First-principles data

r2SCAN gives GaGePb [R$\bar{3}$m] an energy of formation of 0.20 eV per atom. r2SCAN predicts that AlInSe$_{3}$ [Cc] has an energy of formation of -0.85 eV per atom. HSE06 gives VNb2 [P-3m1] (remark: doubtful: it includes the strain energy of another functional's geometry) an energy of formation of 0.09 eV per atom. PBEsol predicts that MgSiSr [P4$_{2}$/mmc] has an energy of formation of -0.10 eV per atom.